Calculated properties

* amorphous-phase CaMgSi$_2$O$_6$, reaction Ca-O + NH3 → Ca-NH2 + H-O of one molecule with one Ca-O bond, one 2.41 Å bond taken as typical, Ca (attacked, 7 O neighbours) and O (leaving, 1 Si and 3 Ca neighbours at 98°, 101° and 161° to the bond), once reacted: r2SCAN+rVV10 (remark: a learned potential made the glass; other bonds change too; the attacked bond doesn't fully break) distance from the attacked Ca to the leaving O 2.59 Å, distance from the attacked Ca to the molecule's N 2.40 Å, distance from the molecule's N to the transferred H 3.54 Å, distance from the leaving O to the transferred H 0.97 Å